Q: What does r²SCAN+rVV10 give for orthorhombic ZnEuFrTe₃ (Cmcm, orthorhombic)?
A: The tellurium 5s band centre (filled states only, Fermi level at zero) is -10.24 eV, the Te 5p PDOS per atom integrated over occupied states is 4.7 and the tellurium 5p band centre (filled states only, Fermi level at zero) is -1.50 eV.

Q: What does r2SCAN meta-GGA give for tetragonal ZrGeTe (P4/nmm, tetragonal)?
A: The tellurium 5s band centre (filled states only, Fermi level at zero) is -11.47 eV, the Te 5p PDOS per atom integrated over occupied states is 4.4 and the tellurium 5p band centre (filled states only, Fermi level at zero) is -3.05 eV.

Q: What does r²SCAN+rVV10 give for monoclinic La₅Te₅S₂ (C2/m, monoclinic)?
A: The tellurium 5p band centre (filled states only, Fermi level at zero) is -3.38 eV, the S 3p PDOS per atom integrated over occupied states is 4.6 and the sulfur 3p band centre (filled states only, Fermi level at zero) is -4.08 eV.

Q: What does r²SCAN+rVV10 give for orthorhombic CuLuRbTe₃ (Cmcm, orthorhombic)?
A: The copper 3d band centre (filled states only, Fermi level at zero) is -2.21 eV, the Te 5s PDOS per atom integrated over occupied states is 1.8, the tellurium 5s band centre (filled states only, Fermi level at zero) is -10.48 eV, the Te 5p PDOS per atom integrated over occupied states is 4.7 and the tellurium 5p band centre (filled states only, Fermi level at zero) is -1.96 eV.

Task: estimate the r²SCAN+rVV10 result for orthorhombic Mo₂NbFeSe₈ (Pmm2, orthorhombic).
Answer: selenium 4p band centre (filled states only, Fermi level at zero) -3.52 eV

Task: estimate the r²SCAN+rVV10 result for orthorhombic SnHgCu₂Te₂Se₂ (Fmm2, orthorhombic).
Answer: selenium 4p band centre (filled states only, Fermi level at zero) -3.70 eV

Task: estimate the r2SCAN meta-GGA result for hexagonal V₃SnS₆ (P6₃22, hexagonal).
Answer: sulfur 3p band centre (filled states only, Fermi level at zero) -3.77 eV

Q: What does r2SCAN meta-GGA give for Hf2GaBi3 (P-4m2)?
A: The bismuth 6s band centre (filled states only, Fermi level at zero) is -11.06 eV, the Bi 6p PDOS per atom integrated over occupied states is 3.3 and the bismuth 6p band centre (filled states only, Fermi level at zero) is -2.83 eV.